LaAu₃Sc₄O₁₂ (Im3̄, #204)
functional: DFT (r2SCAN)
mean onsite force constant of the lanthanum atoms: 161 N/m
mean onsite force constant of the gold atoms: 432 N/m
mean onsite force constant of the scandium atoms: 225 N/m
mean onsite force constant of the oxygen atoms: 199 N/m

GaVO₄ (I4̄, #82), n-type carriers
functional: r2SCAN with spin–orbit coupling
(PF/τ)_max (300 K): 5.4 ×10¹⁰ W/(m K² s)
(PF/τ)_max (600 K): 12 ×10¹⁰ W/(m K² s)
(PF/τ)_max (900 K): 16 ×10¹⁰ W/(m K² s)

monoclinic ZrO₂, holes
functional: HSE06 with spin–orbit coupling
Seebeck coefficient S at T = 600 K and doping concentration 1e+18 cm⁻³: 748 μV/K
Seebeck coefficient S at T = 600 K and doping concentration 1e+19 cm⁻³: 550 μV/K
Seebeck coefficient S at T = 600 K and doping concentration 1e+20 cm⁻³: 352 μV/K
Seebeck coefficient S at T = 600 K and doping concentration 1e+21 cm⁻³: 156 μV/K

La₂InO₂ (I4/mmm, #139)
functional: DFT (r2SCAN)
formation energy: -2.7 eV per atom